Calculated properties

formula; symmetry; system; expt.; theory; remark; result
BaMg2PtAu; I4mm; (100) surface, film 4.4 angstroms in thickness; -; DFT-PBEsol; doubtful; density of states within about 0.2 eV of the Fermi energy 0.622 states/eV per atom
Sr2Cu; I4/mmm; (100) surface, film 9.5 angstroms in thickness; -; DFT-r2SCAN; -; surface energy 0.6 J/m^2
MgVI4; P2/m; sheet, 1 layer; -; rVV10; -; ionization potential 4.8 eV
NpOSe; P4/nmm; -; -; DFT-PBEsol; doubtful; "density of states within about 0.2 eV of the Fermi energy 2.020 states/eV per atom; degree of spin polarisation around EF 99.55 %"
Ta2NiS4; P-3m1; sheet, 2 layers; -; rVV10; doubtful; magnetocrystalline anisotropy energy per unit film area (positive for an easy axis) -0.696 mJ/m²
RuCo2Ag; P3m1; -; -; SevenNet-0 (machine-learned potential); -; "C44 34.53 GPa; Poisson's ratio from the Hill-averaged bulk and shear moduli 0.387; polycrystalline P-wave velocity 5.327 km s⁻¹; vt (polycrystal) 2.288 km s⁻¹; Debye temperature (elastic) 323.2 K"
LaRu2SiAs; I4mm; (100) surface, film 6.3 angstroms in thickness; -; SG4; -; calculated band gap Eg 0.0 eV
LiBa2CuP2; P-6m2; -; -; r²SCAN+D3(BJ); -; direction-averaged hole mass mh (harmonic mean) 0.228 m_0
ordered AlAs0.6Sb0.4; R3m; -; -; r²SCAN+SOC; doubtful; electron effective mass m* 0.13 m_0
Li4Sr3Si2N6; C2/m; neutral Sr vacancy (16-fold site), 45-atom cell, from the pure elements; -; DFT-PBEsol; doubtful; energy of formation 3.9 eV
ZnCN2; R-3m; neutral Zn vacancy, 32-atom host supercell, chemical potentials taken from the elemental phases; -; DFT-r2SCAN; doubtful; energy of formation 4.0 eV
ordered CdSe0.5Te0.5; Cm; neutral native Cd interstitial, 32-atom simulation cell; -; mBEEF; -; "calculated maximum bandgap in the neighbourhood of the Fermi energy 0.482 eV; calculated E_LUMO − E_HOMO 0.000 eV"
ordered CdTe0.25Se0.75; P-43m; -; -; DFT-r2SCAN; -; electron effective mass m* 0.09 m_0
K3Sb2; C2/c; (110) surface, film 12.9 angstroms in thickness; -; vdW-DF-cx; doubtful: it includes the strain energy of another functional's geometry; surface energy 0.3 J/m^2
La3Te2S; P-3m1; P at the Te position, 1 in every 8 substituted; -; DFT-r2SCAN; -; substitution energy -0.3 eV
Ba3V4O13; C2/c; H substituting for O (site 1 of 7), 1 in 26; -; r²SCAN+D3(BJ); doubtful: it includes the strain energy of another functional's geometry; substitution energy 5.2 eV
ordered GaAs0.5Sb0.5; P1; Cd at the Ga position (site 4 of 4), 1 in every 16 substituted; -; DFT-PBEsol; -; substitution energy 0.8 eV
Al2YBiO6; Cm; -; -; DFT-HSE06; -; atomic volume 12 A^3/atom
MgSn2; C2/m; (001) surface, film 8.6 angstroms in thickness; -; MS0; -; density of states within about 0.2 eV of the Fermi energy 0.272 states/eV per atom
Sr; Im-3m; (111) surface, 8.1 Å film; Sr (fcc, Fm-3m): work function 2.6 eV; PBEsol+D3(BJ); -; electron work function 2.5 eV
Zr2Pt2Ga; C2/c; -; -; DFT (LDA); -; density of states within about 0.2 eV of the Fermi energy 0.794 states/eV per atom
Pd2PtGe2; Cmc2_1; (100) surface, film 7.6 angstroms in thickness; -; DFT-PBEsol; -; surface energy 1.4 J/m^2
NiZrGeAs; P4/nmm; (100) surface, film 3.7 angstroms in thickness; -; DFT-r2SCAN; doubtful; density of states within about 0.2 eV of the Fermi energy 0.483 states/eV per atom
BaFeCoP2; I-4m2; (100) surface, film 3.7 angstroms in thickness; -; DFT-HSE06; -; calculated band gap Eg 0.0 eV